At the DFT (LDA) level, the (110) face of Al$_7$Co (P2/m) (d$_{slab}$ = 4.8 Å) (remark: doubtful: it includes the strain energy of another functional's geometry) shows a specific surface energy of 0.86 J/m^2.
At the rVV10 level, the (110) face of TiSnO$_4$ (I4$_1$md) (d$_{slab}$ = 9.5 Å) (remark: doubtful: it includes the strain energy of another functional's geometry) shows a specific surface energy of 1.17 J/m^2.
According to DFT (LDA), the (001) surface of rock-salt BaO (Fm-3m) (8.2 Å film) (remark: doubtful: it includes the strain energy of another functional's geometry) has a specific surface energy of 0.51 J/m^2.
At the DFT-PBE level, the (11-20) surface of InGaNAs (P3m1) (5.7 Å film) shows a specific surface energy of 0.56 J/m^2.
According to MACE-MPA-0 (machine-learned potential), the (001) surface of alpha-cristobalite SiO2 (P41212) (10.6 Å film) has a specific surface energy of 1.89 J/m^2. In experiments on SiO2 (phase not stated), the mean surface energy is 0.287 J/m² (surface free energy in vacuo).
According to DFT-PBE, the (11-20) surface of Mg3SSe2 (P3m1) (8.3 Å film) has a specific surface energy of 0.46 J/m^2.
At the DFT (LDA) level, the (010) face of tantalum(V) oxide (Cmmm) (d$_{slab}$ = 19.5 Å) (remark: doubtful: it includes the strain energy of another functional's geometry) shows a specific surface energy of 0.94 J/m^2.
At the SevenNet-0 (machine-learned potential) level, the (11-20) face of tungsten dinitride (P6$_3$/mmc) (d$_{slab}$ = 8.8 Å) shows a specific surface energy of 1.52 J/m^2.
According to DFT-r2SCAN, the (11-20) face of NbTiC$_2$ (R-3m) (d$_{slab}$ = 7.7 Å) (remark: doubtful: it includes the strain energy of another functional's geometry) has a specific surface energy of 3.51 J/m^2.
According to PET-OMat-S (machine-learned potential), the (11-20) face of CrTiC$_2$ (R-3m) (d$_{slab}$ = 8.8 Å) has a specific surface energy of 2.50 J/m^2.
According to DFT-PBEsol, the (100) face of Pd$_2$GeSi (Pmn2$_1$) (d$_{slab}$ = 5.2 Å) (remark: doubtful: it includes the strain energy of another functional's geometry) has a specific surface energy of 1.41 J/m^2.
At the DFT-PBE level, the (11-20) face of Ge$_2$SbAuTe$_5$ (P3m1) (d$_{slab}$ = 4.2 Å) shows a specific surface energy of 0.09 J/m^2.
According to DFT-PBEsol, the (10-10) surface of InGaAlAs3 (P63mc) (10.6 Å film) has a specific surface energy of 0.54 J/m^2.
At the PET-OMAD-S (machine-learned potential) level, the (010) face of ZnCdCa (Ima2) (d$_{slab}$ = 16.0 Å) shows a specific surface energy of 0.81 J/m^2.
At the DFT-r2SCAN level, the (100) surface of PtNiSi (I-4m2) (3.9 Å film) (remark: doubtful: it includes the strain energy of another functional's geometry) shows a specific surface energy of 1.72 J/m^2.
At the PET-OMat-S (machine-learned potential) level, the (10-10) face of Ti$_3$CN$_2$ (P-3m1) (d$_{slab}$ = 7.8 Å) shows a specific surface energy of 2.99 J/m^2.
At the DFT-PBEsol level, the (010) surface of WMo (Cmmm) (4.4 Å film) shows a specific surface energy of 3.20 J/m^2.
According to DFT-PBE, the (10-10) face of BiLi$_5$ (R32) (d$_{slab}$ = 6.1 Å) has a specific surface energy of 0.36 J/m^2.
At the DFT-PBE level, the (001) face of WIn$_2$O$_6$ (P4$_2$/mnm) (d$_{slab}$ = 14.5 Å) shows a specific surface energy of 1.10 J/m^2.
According to MACE-MPA-0 (machine-learned potential), the (010) face of ZnHg$_3$Cd$_2$Te$_6$ (Cm) (d$_{slab}$ = 6.7 Å) has a specific surface energy of 0.12 J/m^2.
At the DFT-PBE level, the (110) surface of MgZnO2 (P4/mmm) (8.5 Å film) (remark: doubtful: it includes the strain energy of another functional's geometry) shows a specific surface energy of 0.64 J/m^2.
At the DFT-r2SCAN level, the (001) face of Zr$_2$HfN$_3$ (I4/mmm) (d$_{slab}$ = 13.7 Å) (remark: doubtful: it includes the strain energy of another functional's geometry) shows a specific surface energy of 1.72 J/m^2.
According to SevenNet-0+D3(BJ) (machine-learned potential), the (010) surface of InAl2PAs2 (Cm) (6.1 Å film) has a specific surface energy of 0.84 J/m^2.
At the PET-OMat-S (machine-learned potential) level, the (010) face of NbW (Cmmm) (d$_{slab}$ = 4.6 Å) shows a specific surface energy of 2.54 J/m^2.